Calculated properties

YRh4Si6 in I-42m was studied in MS0, where its formation enthalpy equals -0.6 eV per atom. LaCr2AlO6 in R3, no. 146 was studied in r²SCAN (remark: not the ground state), where its formation enthalpy equals -2.9 eV per atom. Within r²SCAN, CoPtNiSi6 in P3m1, no. 156 is found to have a formation enthalpy of -0.4 eV per atom. Within rev-vdW-DF2, HfZrRu2N4 in P3m1 is found to have a formation enthalpy of -0.6 eV per atom. Within GGA-PBEsol, Ag6AlIn3 in Cm, no. 8 is found to have a formation enthalpy of 0.0 eV per atom. GaAl2As3 in P3m1, no. 156 was studied in HSE, where its formation enthalpy equals -0.6 eV per atom. Cu4CdSi2S7 in C2, no. 5 was studied in GGA-PBEsol, where its formation enthalpy equals -0.5 eV per atom. AuCuGaAl in F-43m, no. 216 was studied in SCAN, where its formation enthalpy equals -0.2 eV per atom. Ba3TaTi2O9 in P-3m1, no. 164 was studied in LDA (remark: doubtful: it includes the strain energy of another functional's geometry), where its formation enthalpy equals -3.7 eV per atom. ScAu6Zn in C2/m, no. 12 (C2/m order) was studied in GGA-PBEsol, where its formation enthalpy equals -0.3 eV per atom. Hf2Ni2SiGe3 in Amm2, no. 38 was studied in HSE, where its formation enthalpy equals -0.5 eV per atom. Within GGA-PBEsol, Zr2CoNiSi2 in C2/m, no. 12 is found to have a formation enthalpy of -0.9 eV per atom. Rb2NaZnF6 in Fm-3m was studied in HSE, where its formation enthalpy equals -2.4 eV per atom. Na2YSbO4 in P2/m, no. 10 was studied in MACE-MPA-0 (machine-learned potential), where its formation enthalpy equals -2.2 eV per atom. Zr2Co4MgZn in Amm2, no. 38 was studied in PET-OMat-S (machine-learned potential), where its formation enthalpy equals -0.2 eV per atom. Within vdW-DF-cx, BaPdSb2 in Cmcm, no. 63 (remark: doubtful: it includes the strain energy of another functional's geometry) is found to have a formation enthalpy of -0.8 eV per atom.